First-principles data

- HfCuAs2 [P4/nmm]: r²SCAN shear elastic modulus 49.0 GPa, modulus of elasticity 130 GPa, Poisson's coefficient ν 0.32, calculated density 9.75 g/cm³, bulk modulus B 122 GPa, Ranganathan–Ostoja-Starzewski anisotropy index 0.09
- W2CoIr [P4/mmm]: r²SCAN shear elastic modulus 161 GPa, modulus of elasticity 410 GPa, Poisson's coefficient ν 0.27, calculated density 18.3 g/cm³, bulk modulus B 297 GPa, Ranganathan–Ostoja-Starzewski anisotropy index 0.89
- La12MgNi6 [Im-3]: r²SCAN shear elastic modulus 13.8 GPa, modulus of elasticity 36.8 GPa, Poisson's coefficient ν 0.33, calculated density 6.29 g/cm³, bulk modulus B 36.9 GPa, Ranganathan–Ostoja-Starzewski anisotropy index 0.31
- MgCN2 [R-3m]: r²SCAN shear elastic modulus 30.7 GPa, modulus of elasticity 83.9 GPa, Poisson's coefficient ν 0.37, calculated density 2.46 g/cm³, bulk modulus B 96.3 GPa, Ranganathan–Ostoja-Starzewski anisotropy index 17
- MgAu2Zn [Fm-3m]: r²SCAN shear elastic modulus 26.0 GPa, modulus of elasticity 72.3 GPa, Poisson's coefficient ν 0.39, calculated density 12.2 g/cm³, bulk modulus B 112 GPa, Ranganathan–Ostoja-Starzewski anisotropy index 6.3
- Tl3SbS4 [P-1]: r2SCAN+rVV10 shear elastic modulus 9.8 GPa, modulus of elasticity 25.8 GPa, Poisson's coefficient ν 0.31, calculated density 6.51 g/cm³, bulk modulus B 22.6 GPa, Ranganathan–Ostoja-Starzewski anisotropy index 0.74 [measured: Tl3SbS4 (P1): density 6.45 g/cm³ (X-ray density, X-ray diffraction)]
- Sc5Ag3 [P4/mmm]: r²SCAN shear elastic modulus 35.0 GPa, modulus of elasticity 91.0 GPa, Poisson's coefficient ν 0.30, calculated density 5.37 g/cm³, bulk modulus B 75.7 GPa, Ranganathan–Ostoja-Starzewski anisotropy index 0.50
- BaSm2Sc2O7 [P42/mnm]: r²SCAN shear elastic modulus 78.6 GPa, modulus of elasticity 200 GPa, Poisson's coefficient ν 0.28, calculated density 6.32 g/cm³, bulk modulus B 149 GPa, Ranganathan–Ostoja-Starzewski anisotropy index 0.03
- RhV2S4 [C2/m]: r²SCAN shear elastic modulus 60.3 GPa, modulus of elasticity 149 GPa, Poisson's coefficient ν 0.24, calculated density 4.93 g/cm³, bulk modulus B 94.3 GPa, Ranganathan–Ostoja-Starzewski anisotropy index 0.21
- Hf4ZnN2 [Cmcm]: r²SCAN shear elastic modulus 120 GPa, modulus of elasticity 298 GPa, Poisson's coefficient ν 0.24, calculated density 12.9 g/cm³, bulk modulus B 192 GPa, Ranganathan–Ostoja-Starzewski anisotropy index 0.20
- Cr2SnTeO8 [Cmmm]: r2SCAN+U shear elastic modulus 113 GPa, modulus of elasticity 289 GPa, Poisson's coefficient ν 0.28, calculated density 6.09 g/cm³, bulk modulus B 212 GPa, Ranganathan–Ostoja-Starzewski anisotropy index 1.5
- CaPdGa2Al [Imm2]: r²SCAN shear elastic modulus 33.5 GPa, modulus of elasticity 88.1 GPa, Poisson's coefficient ν 0.31, calculated density 5.43 g/cm³, bulk modulus B 78.0 GPa, Ranganathan–Ostoja-Starzewski anisotropy index 0.33